Relaxed structures from a DFT study of MgCp2 adsorbed on bare Ta(110)

They can include metastable forms and reference structures, such as a clean host or a free molecule. Learned potentials proposed many of the starting structures, and made any amorphous part.

A slab (C10H10MgTa64), relaxed in r2SCAN+rVV10 with the first 32 atoms held:
85
Lattice="11.4097 0 0 -3.8032 10.7572 0 0 0 28" pbc="T T F"
Ta 0.951 1.345 5
Ta 3.803 1.345 5
Ta 6.656 1.345 5
Ta 9.508 1.345 5
Ta 0 4.034 5
Ta 2.852 4.034 5
Ta 5.705 4.034 5
Ta 8.557 4.034 5
Ta -0.951 6.723 5
Ta 1.902 6.723 5
Ta 4.754 6.723 5
Ta 7.606 6.723 5
Ta -1.902 9.412 5
Ta 0.951 9.412 5
Ta 3.803 9.412 5
Ta 6.656 9.412 5
Ta 0 0 7.329
Ta 2.852 0 7.329
Ta 5.705 0 7.329
Ta 8.557 0 7.329
Ta -0.951 2.689 7.329
Ta 1.902 2.689 7.329
Ta 4.754 2.689 7.329
Ta 7.606 2.689 7.329
Ta -1.902 5.379 7.329
Ta 0.951 5.379 7.329
Ta 3.803 5.379 7.329
Ta 6.656 5.379 7.329
Ta -2.852 8.068 7.329
Ta 0 8.068 7.329
Ta 2.852 8.068 7.329
Ta 5.705 8.068 7.329
Ta 0.951 1.343 9.621
Ta 9.501 1.345 9.639
Ta -0.006 4.011 9.636
Ta 4.762 6.724 9.646
Ta 7.617 6.744 9.619
Ta -1.907 9.42 9.637
Ta 6.646 9.425 9.626
Ta 6.653 1.335 9.651
Ta 3.807 1.352 9.658
Ta 2.843 4.035 9.671
Ta 5.703 4.011 9.658
Ta 8.562 4.026 9.652
Ta -0.943 6.722 9.662
Ta 1.923 6.746 9.65
Ta 0.954 9.406 9.658
Ta 3.794 9.409 9.652
Ta 6.739 5.357 11.808
Ta 5.68 8.041 11.849
Ta 0.01 0.017 11.854
Ta 8.557 0.004 11.895
Ta 7.636 2.637 11.906
Ta 1.96 2.706 11.94
Ta 10.436 2.725 11.876
Ta 9.484 5.423 11.925
Ta -0.091 8.136 11.903
Ta 8.494 8.107 11.9
Ta 1.934 10.718 11.917
Ta -0.943 10.751 11.882
Ta 4.77 2.634 11.964
Ta 0.892 5.406 11.986
Ta 2.807 8.002 11.969
Ta 3.932 5.358 12.155
C 3.013 3.792 13.803
C 1.451 3.929 13.803
C 2.351 6.123 13.793
C 1.087 5.345 14.098
C 3.492 5.182 14.205
H 2.388 7.128 14.252
H 3.446 3.023 14.448
H 0.87 3.188 14.36
Mg 5.69 6.343 14.47
H 0.485 5.601 14.961
H 3.782 5.254 15.254
H 8.179 7.886 15.425
H 5.85 9.208 15.582
C 7.256 7.498 15.835
C 6.027 8.194 15.909
C 7.064 6.201 16.369
H 7.816 5.432 16.463
C 5.07 7.33 16.505
H 4.044 7.583 16.731
C 5.712 6.1 16.793
H 5.266 5.246 17.283

A slab (C10H10MgTa64), relaxed in r2SCAN+rVV10 with the first 32 atoms held:
85
Lattice="11.4097 0 0 -3.8032 10.7572 0 0 0 28" pbc="T T F"
Ta 0.951 1.345 5
Ta 3.803 1.345 5
Ta 6.656 1.345 5
Ta 9.508 1.345 5
Ta 0 4.034 5
Ta 2.852 4.034 5
Ta 5.705 4.034 5
Ta 8.557 4.034 5
Ta -0.951 6.723 5
Ta 1.902 6.723 5
Ta 4.754 6.723 5
Ta 7.606 6.723 5
Ta -1.902 9.412 5
Ta 0.951 9.412 5
Ta 3.803 9.412 5
Ta 6.656 9.412 5
Ta 0 0 7.329
Ta 2.852 0 7.329
Ta 5.705 0 7.329
Ta 8.557 0 7.329
Ta -0.951 2.689 7.329
Ta 1.902 2.689 7.329
Ta 4.754 2.689 7.329
Ta 7.606 2.689 7.329
Ta -1.902 5.379 7.329
Ta 0.951 5.379 7.329
Ta 3.803 5.379 7.329
Ta 6.656 5.379 7.329
Ta -2.852 8.068 7.329
Ta 0 8.068 7.329
Ta 2.852 8.068 7.329
Ta 5.705 8.068 7.329
Ta 0.948 1.341 9.638
Ta 3.807 1.332 9.634
Ta 9.502 1.352 9.637
Ta -0.014 4.034 9.634
Ta 2.846 4.025 9.633
Ta 8.549 4.043 9.646
Ta -1.893 9.409 9.637
Ta 0.962 9.408 9.646
Ta 6.663 9.423 9.588
Ta 6.655 1.345 9.65
Ta 5.705 4.042 9.685
Ta -0.951 6.723 9.65
Ta 1.909 6.727 9.685
Ta 4.761 6.733 9.688
Ta 7.602 6.73 9.653
Ta 3.811 9.411 9.652
Ta 2.82 0.024 11.885
Ta 8.513 0.061 11.876
Ta 4.797 2.613 11.859
Ta -0.919 2.667 11.885
Ta 1.923 2.72 11.866
Ta 7.664 2.697 11.876
Ta 9.502 5.341 11.896
Ta 0.863 5.394 11.858
Ta -2.782 8.047 11.876
Ta -0.014 8.125 11.875
Ta 5.767 8.156 11.924
Ta 1.867 10.74 11.896
Ta 7.583 10.725 11.867
Ta 3.736 5.284 12.045
Ta 6.633 5.444 12.021
Ta 2.92 8.07 12.019
C 5.787 6.842 13.844
C 4.517 7.741 13.841
C 5.28 5.394 13.93
C 3.32 6.779 13.928
C 3.812 5.396 14.223
H 5.898 4.638 14.424
H 2.401 7.11 14.421
H 6.585 7.157 14.53
H 4.546 8.598 14.526
H 3.299 4.672 14.844
Mg 4.688 6.652 15.863
H 6.183 8.704 17.484
C 5.539 7.848 17.621
C 4.123 7.875 17.717
H 3.5 8.757 17.668
H 6.984 6.151 17.751
C 5.962 6.499 17.759
C 4.806 5.694 17.941
C 3.67 6.544 17.914
H 2.643 6.236 18.043
H 4.796 4.625 18.096

A slab (C10H10MgTa64), relaxed in r2SCAN+rVV10 with the first 32 atoms held:
85
Lattice="11.4097 0 0 -3.8032 10.7572 0 0 0 28" pbc="T T F"
Ta 0.951 1.345 5
Ta 3.803 1.345 5
Ta 6.656 1.345 5
Ta 9.508 1.345 5
Ta 0 4.034 5
Ta 2.852 4.034 5
Ta 5.705 4.034 5
Ta 8.557 4.034 5
Ta -0.951 6.723 5
Ta 1.902 6.723 5
Ta 4.754 6.723 5
Ta 7.606 6.723 5
Ta -1.902 9.412 5
Ta 0.951 9.412 5
Ta 3.803 9.412 5
Ta 6.656 9.412 5
Ta 0 0 7.329
Ta 2.852 0 7.329
Ta 5.705 0 7.329
Ta 8.557 0 7.329
Ta -0.951 2.689 7.329
Ta 1.902 2.689 7.329
Ta 4.754 2.689 7.329
Ta 7.606 2.689 7.329
Ta -1.902 5.379 7.329
Ta 0.951 5.379 7.329
Ta 3.803 5.379 7.329
Ta 6.656 5.379 7.329
Ta -2.852 8.068 7.329
Ta 0 8.068 7.329
Ta 2.852 8.068 7.329
Ta 5.705 8.068 7.329
Ta 9.514 1.345 9.634
Ta 6.661 1.357 9.647
Ta 2.834 4.007 9.598
Ta -0.948 6.734 9.649
Ta 1.909 6.731 9.636
Ta 4.782 6.728 9.635
Ta 7.62 6.703 9.636
Ta -1.918 9.406 9.606
Ta 0.932 9.431 9.649
Ta 3.791 9.422 9.644
Ta 0.956 1.348 9.681
Ta 3.801 1.36 9.666
Ta -0.002 4.047 9.655
Ta 5.71 4.03 9.67
Ta 8.582 4.037 9.651
Ta 6.646 9.384 9.659
Ta 5.7 0.026 11.838
Ta 3.766 5.297 11.802
Ta 7.577 10.718 11.842
Ta 2.796 0.024 11.908
Ta -0.93 2.66 11.867
Ta 7.665 2.695 11.878
Ta -1.821 5.347 11.914
Ta 0.915 5.493 11.875
Ta -2.817 8.033 11.889
Ta -0.01 8.146 11.91
Ta 2.847 8.106 11.95
Ta 4.739 10.749 11.897
Ta 6.734 5.359 11.965
Ta 5.693 8.017 12.034
Ta 4.782 2.679 12.144
Ta 1.924 2.828 12.161
H 7.244 7.13 12.941
H 4.342 9.173 12.935
C 5.172 6.017 13.479
C 3.972 6.874 13.471
C 3.15 1.469 13.727
H 3.039 0.317 13.878
C 4.422 1.984 14.338
H 5.317 1.357 14.372
C 2.08 2.232 14.435
H 1.081 1.812 14.517
Mg 3.212 4.73 14.459
C 5.455 5.718 14.864
C 3.568 7.027 14.857
H 6.266 5.092 15.21
H 2.731 7.621 15.2
C 4.061 2.706 15.536
C 2.689 2.849 15.606
C 4.516 6.372 15.677
H 4.777 3.061 16.267
H 2.129 3.287 16.426
H 4.492 6.339 16.761

A slab (C10H10MgTa64), relaxed in r2SCAN+rVV10 with the first 32 atoms held:
85
Lattice="11.4097 0 0 -3.8032 10.7572 0 0 0 28" pbc="T T F"
Ta 0.951 1.345 5
Ta 3.803 1.345 5
Ta 6.656 1.345 5
Ta 9.508 1.345 5
Ta 0 4.034 5
Ta 2.852 4.034 5
Ta 5.705 4.034 5
Ta 8.557 4.034 5
Ta -0.951 6.723 5
Ta 1.902 6.723 5
Ta 4.754 6.723 5
Ta 7.606 6.723 5
Ta -1.902 9.412 5
Ta 0.951 9.412 5
Ta 3.803 9.412 5
Ta 6.656 9.412 5
Ta 0 0 7.329
Ta 2.852 0 7.329
Ta 5.705 0 7.329
Ta 8.557 0 7.329
Ta -0.951 2.689 7.329
Ta 1.902 2.689 7.329
Ta 4.754 2.689 7.329
Ta 7.606 2.689 7.329
Ta -1.902 5.379 7.329
Ta 0.951 5.379 7.329
Ta 3.803 5.379 7.329
Ta 6.656 5.379 7.329
Ta -2.852 8.068 7.329
Ta 0 8.068 7.329
Ta 2.852 8.068 7.329
Ta 5.705 8.068 7.329
Ta 0.921 1.304 9.625
Ta 9.501 1.337 9.646
Ta 6.667 1.358 9.595
Ta -0.027 4.023 9.633
Ta 8.548 4.028 9.644
Ta 2.848 4.077 9.615
Ta 4.764 6.74 9.641
Ta 7.604 6.72 9.632
Ta 0.929 9.401 9.641
Ta 6.678 9.414 9.641
Ta 3.81 1.352 9.661
Ta 5.696 4.03 9.654
Ta -0.961 6.727 9.678
Ta 1.882 6.736 9.684
Ta -1.904 9.413 9.67
Ta 3.802 9.411 9.662
Ta 1.809 2.725 11.825
Ta 3.883 5.343 11.791
Ta -2.822 8.072 11.85
Ta 1.979 10.711 11.75
Ta 7.545 2.673 11.9
Ta 10.356 2.703 11.924
Ta 0.882 5.419 11.942
Ta 6.671 5.358 11.899
Ta 9.454 5.382 11.891
Ta 5.745 8.097 11.871
Ta 4.743 10.743 11.909
Ta 11.385 0.041 12.005
Ta 4.71 2.609 11.971
Ta 0.013 8.074 12.117
Ta 2.836 0.058 12.159
Ta 2.864 8.055 12.173
C 0.573 1.857 13.668
C 2.963 2.005 13.736
C 1.25 6.878 13.771
C 1.192 0.444 13.876
C 1.709 2.833 13.931
H 1.125 5.755 13.967
H -0.327 2.125 14.246
H 3.887 2.463 14.154
Mg 0.799 10.021 14.228
C 2.641 0.601 14.261
H 3.445 6.876 14.368
C 2.516 7.456 14.35
C 0.168 7.677 14.458
H -3.171 10.48 14.482
H -0.815 7.225 14.573
H 1.628 3.512 14.773
H 2.842 0.452 15.333
C 2.161 8.227 15.512
C 0.787 8.318 15.624
H 2.885 8.647 16.199
H 0.239 8.749 16.456

The free adsorbate (C10H10Mg), relaxed in r2SCAN+rVV10:
21
C10H10Mg
Mg -0.006 -0.004 0.017
C -1.972 1.103 0.568
C -1.829 1.154 -0.842
C -0.662 1.904 -1.137
C -0.085 2.317 0.09
C -0.894 1.822 1.144
H -2.771 0.617 1.107
H -2.498 0.71 -1.564
H -0.286 2.131 -2.124
H 0.807 2.915 0.202
H -0.728 1.98 2.2
C 0.77 -1.883 -1.107
C 1.898 -1.133 -0.689
C 1.908 -1.11 0.728
C 0.786 -1.847 1.187
C 0.083 -2.325 0.052
H 0.49 -2.093 -2.129
H 2.628 -0.67 -1.337
H 2.648 -0.629 1.35
H 0.523 -2.027 2.218
H -0.81 -2.932 0.067

A slab (C10H10MgTa64), relaxed in rev-vdW-DF2 with the first 32 atoms held:
85
Lattice="11.4314 0 0 -3.8105 10.7776 0 0 0 28.0532" pbc="T T F"
Ta 0.953 1.348 5.01
Ta 3.81 1.348 5.01
Ta 6.669 1.348 5.01
Ta 9.526 1.348 5.01
Ta 0 4.042 5.01
Ta 2.857 4.042 5.01
Ta 5.716 4.042 5.01
Ta 8.573 4.042 5.01
Ta -0.953 6.736 5.01
Ta 1.906 6.736 5.01
Ta 4.763 6.736 5.01
Ta 7.621 6.736 5.01
Ta -1.906 9.43 5.01
Ta 0.953 9.43 5.01
Ta 3.81 9.43 5.01
Ta 6.669 9.43 5.01
Ta 0 0 7.343
Ta 2.857 0 7.343
Ta 5.716 0 7.343
Ta 8.573 0 7.343
Ta -0.953 2.694 7.343
Ta 1.906 2.694 7.343
Ta 4.763 2.694 7.343
Ta 7.621 2.694 7.343
Ta -1.906 5.389 7.343
Ta 0.953 5.389 7.343
Ta 3.81 5.389 7.343
Ta 6.669 5.389 7.343
Ta -2.857 8.083 7.343
Ta 0 8.083 7.343
Ta 2.857 8.083 7.343
Ta 5.716 8.083 7.343
Ta 0.928 1.307 9.646
Ta 6.681 1.359 9.614
Ta -0.024 4.027 9.646
Ta 2.854 4.079 9.636
Ta 3.818 1.348 9.684
Ta 9.524 1.339 9.666
Ta 5.712 4.036 9.671
Ta 8.57 4.034 9.662
Ta -0.957 6.739 9.695
Ta 1.884 6.75 9.703
Ta 4.769 6.75 9.662
Ta 7.623 6.733 9.65
Ta -1.902 9.431 9.695
Ta 0.934 9.418 9.675
Ta 3.81 9.426 9.678
Ta 6.691 9.43 9.658
Ta 3.887 5.342 11.818
Ta 1.996 10.736 11.787
Ta 1.824 2.716 11.859
Ta 7.566 2.677 11.911
Ta 10.391 2.706 11.94
Ta 6.689 5.373 11.909
Ta 9.488 5.39 11.91
Ta -2.819 8.087 11.867
Ta 5.75 8.111 11.885
Ta 4.762 10.762 11.922
Ta -0.012 0.039 12.022
Ta 4.723 2.608 11.984
Ta 0.899 5.417 11.955
Ta 0.019 8.075 12.136
Ta 2.847 0.044 12.188
Ta 2.867 8.063 12.182
C 0.587 1.838 13.715
C 2.979 1.988 13.783
C 1.261 6.865 13.799
C 1.202 0.42 13.916
C 1.723 2.811 13.979
H 1.137 5.73 13.987
H 3.911 2.447 14.198
C 2.656 0.58 14.302
H -0.326 2.103 14.288
Mg 0.819 10.018 14.255
H 3.469 6.847 14.38
C 2.535 7.433 14.374
C 0.183 7.655 14.499
H -3.166 10.472 14.533
H -0.81 7.21 14.615
H 1.642 3.518 14.809
H 2.858 0.422 15.38
C 2.192 8.207 15.54
C 0.81 8.303 15.66
H 2.926 8.628 16.229
H 0.265 8.729 16.506

A slab (C10H10MgTa64), relaxed in vdW-DF2 with the first 32 atoms held:
85
Lattice="11.7143 0 0 -3.9048 11.0444 0 0 0 28.7476" pbc="T T F"
Ta 0.976 1.381 5.134
Ta 3.905 1.381 5.134
Ta 6.834 1.381 5.134
Ta 9.762 1.381 5.134
Ta 0 4.142 5.134
Ta 2.928 4.142 5.134
Ta 5.857 4.142 5.134
Ta 8.786 4.142 5.134
Ta -0.976 6.902 5.134
Ta 1.953 6.902 5.134
Ta 4.881 6.902 5.134
Ta 7.809 6.902 5.134
Ta -1.953 9.663 5.134
Ta 0.976 9.663 5.134
Ta 3.905 9.663 5.134
Ta 6.834 9.663 5.134
Ta 0 0 7.525
Ta 2.928 0 7.525
Ta 5.857 0 7.525
Ta 8.786 0 7.525
Ta -0.976 2.761 7.525
Ta 1.953 2.761 7.525
Ta 4.881 2.761 7.525
Ta 7.809 2.761 7.525
Ta -1.953 5.523 7.525
Ta 0.976 5.523 7.525
Ta 3.905 5.523 7.525
Ta 6.834 5.523 7.525
Ta -2.928 8.283 7.525
Ta 0 8.283 7.525
Ta 2.928 8.283 7.525
Ta 5.857 8.283 7.525
Ta 3.907 1.384 9.938
Ta 6.852 1.387 9.854
Ta 9.774 1.363 9.904
Ta -0.017 4.123 9.883
Ta 5.858 4.135 9.896
Ta 8.794 4.123 9.889
Ta 2.899 4.152 9.905
Ta -0.97 6.904 9.932
Ta 1.946 6.923 9.925
Ta 4.883 6.905 9.895
Ta 7.812 6.89 9.883
Ta -1.948 9.678 9.923
Ta 0.962 9.662 9.906
Ta 3.901 9.658 9.908
Ta 6.851 9.654 9.869
Ta 0.977 1.382 9.964
Ta 3.975 5.449 12.105
Ta -2.875 8.253 12.131
Ta 2.018 11.001 12.097
Ta 4.925 2.707 12.199
Ta 7.801 2.74 12.193
Ta 10.714 2.771 12.225
Ta 6.862 5.499 12.192
Ta 9.727 5.482 12.184
Ta 0.945 5.584 12.185
Ta 5.891 8.305 12.156
Ta 4.86 11.005 12.197
Ta 7.753 10.969 12.248
Ta 1.918 2.875 12.374
Ta 0.009 8.364 12.43
Ta 2.888 0.033 12.462
Ta 2.95 8.29 12.454
C 1.282 7.069 14.149
C 1.114 0.509 14.182
C 0.569 1.958 14.221
H 1.156 5.944 14.274
H -0.43 2.132 14.641
Mg 0.769 10.356 14.588
H -3.449 10.79 14.629
C 2.528 0.519 14.746
C 2.584 7.599 14.711
C 1.673 2.748 14.787
H 3.477 6.978 14.75
C 0.221 7.872 14.859
C 2.811 1.965 14.961
H -0.76 7.443 15.023
H 1.592 3.781 15.091
H 3.742 2.344 15.364
H -1.253 10.936 15.644
C 2.269 8.424 15.852
C 0.889 8.572 15.977
H 3.012 8.848 16.513
H 0.375 8.999 16.832

A slab (C10H10MgTa64), relaxed in rev-vdW-DF2 with the first 32 atoms held:
85
Lattice="11.4314 0 0 -3.8105 10.7776 0 0 0 28.0532" pbc="T T F"
Ta 0.953 1.348 5.01
Ta 3.81 1.348 5.01
Ta 6.669 1.348 5.01
Ta 9.526 1.348 5.01
Ta 0 4.042 5.01
Ta 2.857 4.042 5.01
Ta 5.716 4.042 5.01
Ta 8.573 4.042 5.01
Ta -0.953 6.736 5.01
Ta 1.906 6.736 5.01
Ta 4.763 6.736 5.01
Ta 7.621 6.736 5.01
Ta -1.906 9.43 5.01
Ta 0.953 9.43 5.01
Ta 3.81 9.43 5.01
Ta 6.669 9.43 5.01
Ta 0 0 7.343
Ta 2.857 0 7.343
Ta 5.716 0 7.343
Ta 8.573 0 7.343
Ta -0.953 2.694 7.343
Ta 1.906 2.694 7.343
Ta 4.763 2.694 7.343
Ta 7.621 2.694 7.343
Ta -1.906 5.389 7.343
Ta 0.953 5.389 7.343
Ta 3.81 5.389 7.343
Ta 6.669 5.389 7.343
Ta -2.857 8.083 7.343
Ta 0 8.083 7.343
Ta 2.857 8.083 7.343
Ta 5.716 8.083 7.343
Ta 2.841 4.015 9.619
Ta -1.919 9.421 9.619
Ta 0.959 1.346 9.698
Ta 3.805 1.365 9.688
Ta 6.67 1.362 9.669
Ta 9.534 1.351 9.65
Ta 5.716 4.037 9.688
Ta 8.594 4.044 9.67
Ta 0 4.05 9.676
Ta -0.948 6.747 9.667
Ta 1.912 6.739 9.654
Ta 4.792 6.742 9.656
Ta 7.636 6.717 9.659
Ta 0.934 9.447 9.67
Ta 3.799 9.442 9.666
Ta 6.66 9.404 9.679
Ta 3.776 5.309 11.832
Ta 2.813 0.016 11.923
Ta 5.713 0.023 11.857
Ta 8.561 0.005 11.913
Ta -0.931 2.663 11.89
Ta 7.666 2.705 11.894
Ta -1.829 5.358 11.926
Ta 0.925 5.489 11.897
Ta -2.816 8.054 11.908
Ta -0.002 8.15 11.926
Ta 7.597 10.742 11.867
Ta 6.741 5.367 11.982
Ta 2.852 8.116 11.962
Ta 5.702 8.038 12.058
Ta 4.777 2.68 12.166
Ta 1.922 2.817 12.171
H 7.252 7.15 12.963
H 4.351 9.201 12.958
C 5.182 6.027 13.507
C 3.994 6.909 13.496
C 3.144 1.459 13.762
H 3.046 0.299 13.907
H 5.32 1.374 14.418
C 4.409 1.99 14.379
H 1.058 1.766 14.548
C 2.056 2.206 14.462
Mg 3.125 4.772 14.48
C 5.453 5.715 14.894
C 3.583 7.062 14.885
H 6.257 5.067 15.243
H 2.755 7.68 15.231
C 4.035 2.732 15.562
C 2.652 2.86 15.624
C 4.519 6.382 15.71
H 4.746 3.108 16.297
H 2.08 3.288 16.451
H 4.488 6.346 16.801

A slab (C10H10MgTa64), relaxed in vdW-DF2 with the first 32 atoms held:
85
Lattice="11.7143 0 0 -3.9048 11.0444 0 0 0 28.7476" pbc="T T F"
Ta 0.976 1.381 5.134
Ta 3.905 1.381 5.134
Ta 6.834 1.381 5.134
Ta 9.762 1.381 5.134
Ta 0 4.142 5.134
Ta 2.928 4.142 5.134
Ta 5.857 4.142 5.134
Ta 8.786 4.142 5.134
Ta -0.976 6.902 5.134
Ta 1.953 6.902 5.134
Ta 4.881 6.902 5.134
Ta 7.809 6.902 5.134
Ta -1.953 9.663 5.134
Ta 0.976 9.663 5.134
Ta 3.905 9.663 5.134
Ta 6.834 9.663 5.134
Ta 0 0 7.525
Ta 2.928 0 7.525
Ta 5.857 0 7.525
Ta 8.786 0 7.525
Ta -0.976 2.761 7.525
Ta 1.953 2.761 7.525
Ta 4.881 2.761 7.525
Ta 7.809 2.761 7.525
Ta -1.953 5.523 7.525
Ta 0.976 5.523 7.525
Ta 3.905 5.523 7.525
Ta 6.834 5.523 7.525
Ta -2.928 8.283 7.525
Ta 0 8.283 7.525
Ta 2.928 8.283 7.525
Ta 5.857 8.283 7.525
Ta 2.923 4.127 9.845
Ta 0.969 1.376 9.9
Ta 3.901 1.379 9.897
Ta 6.836 1.387 9.918
Ta 9.756 1.384 9.902
Ta -0.01 4.146 9.9
Ta 8.782 4.146 9.901
Ta 5.863 4.15 9.889
Ta -0.97 6.907 9.914
Ta 1.959 6.909 9.943
Ta 4.889 6.908 9.935
Ta 7.811 6.897 9.902
Ta -1.952 9.667 9.865
Ta 0.981 9.671 9.915
Ta 3.901 9.669 9.906
Ta 6.831 9.65 9.915
Ta 2.865 0.006 12.2
Ta 5.764 0.07 12.23
Ta 4.944 2.744 12.192
Ta 10.742 2.731 12.194
Ta 2.004 2.785 12.177
Ta 7.85 2.787 12.207
Ta 3.854 5.395 12.235
Ta -1.903 5.465 12.185
Ta 0.918 5.551 12.193
Ta -2.881 8.267 12.183
Ta -0.007 8.334 12.204
Ta 4.821 11.042 12.206
Ta 7.812 11.025 12.195
Ta 6.79 5.528 12.289
Ta 5.915 8.278 12.317
Ta 2.888 8.386 12.29
H 7.499 7.32 13.232
H 4.54 9.403 13.289
C 5.249 6.557 13.801
C 3.758 6.898 13.826
Mg 3.582 1.671 14.794
C 5.646 6.604 15.185
C 3.407 7.067 15.198
H 6.66 6.458 15.537
H 2.409 7.286 15.556
C 4.55 6.907 16.007
H 3.018 4.197 16.495
C 3.314 3.169 16.638
H 5.546 3.285 16.562
C 4.655 2.684 16.669
C 2.439 2.06 16.835
C 4.611 1.274 16.888
H 1.361 2.102 16.883
H 5.464 0.62 16.986
C 3.24 0.886 16.99
H 4.576 6.985 17.085
H -1.031 10.934 17.185
